When HfTi3 (Imm2, #44) ([100] axis strained by +2.4%, remaining dimensions unchanged) is calculated with vdW-DF2, the near-Fermi-level density of states (DOS, window half-width ≈ 0.2 eV) is 1.213 states/eV per atom, the mean magnitude of the group velocity on the Fermi surface is 2.429 10⁵ m/s, the E_strained − E_unstrained is 5.702 meV atom⁻¹ and the tension-positive uniaxial stress is 3.586 GPa.